Calculations on the (0 1 0) facet of orthorhombic Sr₂Ta₂O₇ in Cmcm with band alignment in G0W0 (on r2SCAN's bands) yield an ionisation energy by G0W0 of 7.99 eV and an electron affinity by G0W0 at the most stable face of 2.90 eV.
Calculations on rhombohedral Ba₃W₂O₉ in R3̄c with DD-r2SCANH with spin-orbit coupling yield a calculated band gap of 6.1 eV.